Calculated properties

gaseous Mo(cod), name: (1,5-cyclooctadiene)molybdenum by ωB97M-V//ωB97X-D3(BJ) (remark: the singlet is spin-contaminated, so the true gap is probably about twice this) → electronic energy of the singlet state with respect to the triplet state 0.23 eV
gaseous Mo(OAc)3⁺, triplet, cation of: tris(acetato)molybdenum by r2SCAN-D4//ωB97X-D3(BJ) (remark: the singlet is spin-contaminated, so the true gap is probably about twice this) → electronic energy of the singlet state with respect to the triplet state 0.41 eV
gaseous MoF2Cl⁺, triplet, cation of: chlorodifluoromolybdenum by B2GP-PLYP-D3(BJ)//ωB97X-D3(BJ) (remark: the singlet is spin-contaminated, so the true gap is probably about twice this) → electronic energy of the singlet state with respect to the triplet state 0.30 eV
gaseous CrO2(OH)⁻, triplet, anion of: hydroxodioxochromium by r2SCAN-D4//ωB97X-D3(BJ) (remark: the singlet is spin-contaminated, so the true gap may differ much) → electronic energy of the singlet state with respect to the triplet state 0.14 eV
gaseous RhF3, name: rhodium trifluoride by B2GP-PLYP-D3(BJ)//ωB97X-D3(BJ) (remark: the singlet is spin-contaminated, so the true gap is probably about twice this) → electronic energy of the singlet state with respect to the triplet state 0.40 eV
gaseous RuI2(CO), name: carbonyldiiodoruthenium by PBE0-D3(BJ)//ωB97X-D3(BJ) (remark: the singlet is spin-contaminated, so the true gap may differ much) → electronic energy of the singlet state with respect to the triplet state 0.24 eV
gaseous OsS2, name: osmium disulfide by PBE0-D3(BJ)//ωB97X-D3(BJ) (remark: the singlet is spin-contaminated, so the true gap is probably about twice this) → electronic energy of the singlet state with respect to the triplet state 0.24 eV
gaseous MoCp2, name: bis(cyclopentadienyl)molybdenum by B2GP-PLYP-D3(BJ)//ωB97X-D3(BJ) (remark: the singlet is spin-contaminated, so the true gap is probably about twice this) → electronic energy of the singlet state with respect to the triplet state 0.22 eV
gaseous Ti(C5Me5)(OMe), name: methoxo(pentamethylcyclopentadienyl)titanium by B2GP-PLYP-D3(BJ)//ωB97X-D3(BJ) (remark: the singlet is spin-contaminated, so the true gap is probably about twice this) → electronic energy of the singlet state with respect to the triplet state 0.36 eV
gaseous MoBr(CO)3⁺, triplet, cation of: bromotricarbonylmolybdenum by r2SCAN-D4//ωB97X-D3(BJ) (remark: the singlet is spin-contaminated, so the true gap is probably about twice this) → electronic energy of the singlet state with respect to the triplet state 0.20 eV
gaseous SbS⁻, triplet, anion of: antimony monosulfide by ωB97M-V//ωB97X-D3(BJ) (remark: the singlet is spin-contaminated, so the true gap is probably about twice this) → electronic energy of the singlet state with respect to the triplet state 0.19 eV
gaseous TiCp2Me⁻, triplet, anion of: bis(cyclopentadienyl)(methyl)titanium by B2GP-PLYP-D3(BJ)//ωB97X-D3(BJ) (remark: the singlet is spin-contaminated, so the true gap may differ much) → electronic energy of the singlet state with respect to the triplet state 0.14 eV
gaseous NbO(NH2), name: amidooxoniobium by ωB97M-V//ωB97X-D3(BJ) (remark: the singlet is spin-contaminated, so the true gap is probably about twice this) → electronic energy of the singlet state with respect to the triplet state 0.18 eV
gaseous WF3⁻, triplet, anion of: tungsten trifluoride by r2SCAN-D4//ωB97X-D3(BJ) (remark: the singlet is spin-contaminated, so the true gap is probably about twice this) → electronic energy of the singlet state with respect to the triplet state 0.27 eV
gaseous MoF3Cl2⁻, triplet, anion of: dichlorotrifluoromolybdenum by ωB97M-V//ωB97X-D3(BJ) (remark: the singlet is spin-contaminated, so the true gap is probably about twice this) → electronic energy of the singlet state with respect to the triplet state 0.33 eV
gaseous MoEtCl3, name: trichloro(ethyl)molybdenum by PBE0-D3(BJ)//ωB97X-D3(BJ) (remark: the singlet is spin-contaminated, so the true gap is probably about twice this) → electronic energy of the singlet state with respect to the triplet state 0.38 eV
gaseous Sb(CF3), name: (trifluoromethyl)antimony by PBE0-D3(BJ)//ωB97X-D3(BJ) (remark: the singlet is spin-contaminated, so the true gap is probably about twice this) → electronic energy of the singlet state with respect to the triplet state 0.31 eV
gaseous Mo(NtBu)Br⁻, triplet, anion of: bromo(tert-butylimido)molybdenum by PBE0-D3(BJ)//ωB97X-D3(BJ) (remark: the singlet is spin-contaminated, so the true gap is probably about twice this) → electronic energy of the singlet state with respect to the triplet state 0.29 eV
gaseous ScCp, name: (cyclopentadienyl)scandium by B2GP-PLYP-D3(BJ)//ωB97X-D3(BJ) (remark: the singlet is spin-contaminated, so the true gap is probably about twice this) → electronic energy of the singlet state with respect to the triplet state 0.14 eV
gaseous SI⁺, triplet, cation of: sulfur monoiodide by ωB97M-V//ωB97X-D3(BJ) (remark: the singlet is spin-contaminated, so the true gap is probably about twice this) → electronic energy of the singlet state with respect to the triplet state 0.29 eV
gaseous WO(NH2)⁻, triplet, anion of: amidooxotungsten by PBE0-D3(BJ)//ωB97X-D3(BJ) (remark: the singlet is spin-contaminated, so the true gap is probably about twice this; a ground state's spin is unsure) → electronic energy of the singlet state with respect to the triplet state 0.26 eV
gaseous WMe4, name: tetramethyltungsten by ωB97M-V//ωB97X-D3(BJ) (remark: the singlet is spin-contaminated, so the true gap is probably about twice this) → electronic energy of the singlet state with respect to the triplet state 0.36 eV
gaseous ZrFCl, name: chlorofluorozirconium by PBE0-D3(BJ)//ωB97X-D3(BJ) (remark: the singlet is spin-contaminated, so the true gap is probably about twice this) → electronic energy of the singlet state with respect to the triplet state 0.18 eV
gaseous MoFCl4⁻, triplet, anion of: tetrachlorofluoromolybdenum by r2SCAN-D4//ωB97X-D3(BJ) (remark: the singlet is spin-contaminated, so the true gap is probably about twice this) → electronic energy of the singlet state with respect to the triplet state 0.36 eV
gaseous TiH⁻, triplet, anion of: titanium monohydride by PBE0-D3(BJ)//ωB97X-D3(BJ) (remark: the singlet is spin-contaminated, so the true gap is probably about twice this) → electronic energy of the singlet state with respect to the triplet state 0.50 eV
gaseous RhF4⁻, triplet, anion of: rhodium tetrafluoride by ωB97M-V//ωB97X-D3(BJ) (remark: the singlet is spin-contaminated, so the true gap is probably about twice this) → electronic energy of the singlet state with respect to the triplet state 0.40 eV
gaseous SnEt⁻, triplet, anion of: ethyltin by ωB97M-V//ωB97X-D3(BJ) (remark: the singlet is spin-contaminated, so the true gap is probably about twice this) → electronic energy of the singlet state with respect to the triplet state 0.17 eV
gaseous PdCl2, name: palladium dichloride by PBE0-D3(BJ)//ωB97X-D3(BJ) (remark: the singlet is spin-contaminated, so the true gap is probably about twice this) → electronic energy of the singlet state with respect to the triplet state 0.14 eV
gaseous TaEtCl⁻, triplet, anion of: chloro(ethyl)tantalum by ωB97M-V//ωB97X-D3(BJ) (remark: the singlet is spin-contaminated, so the true gap is probably about twice this; a ground state's spin is unsure) → electronic energy of the singlet state with respect to the triplet state 0.22 eV
gaseous Pd(OH)⁺, triplet, cation of: hydroxopalladium by PBE0-D3(BJ)//ωB97X-D3(BJ) (remark: the singlet is spin-contaminated, so the true gap is probably about twice this) → electronic energy of the singlet state with respect to the triplet state 0.21 eV
gaseous Ti(SH)⁻, triplet, anion of: (sulfanyl)titanium by ωB97M-V//ωB97X-D3(BJ) (remark: the singlet is spin-contaminated, so the true gap is probably about twice this) → electronic energy of the singlet state with respect to the triplet state 0.43 eV
gaseous Mo(O2CH)3⁺, triplet, cation of: tris(formato)molybdenum by B2GP-PLYP-D3(BJ)//ωB97X-D3(BJ) (remark: the singlet is spin-contaminated, so the true gap is probably about twice this) → electronic energy of the singlet state with respect to the triplet state 0.41 eV